DFT results

LaAlTa2O8 in #10 / HSE06 / La-site bond length averaged over the 6 nearest neighbours 2.368 angstrom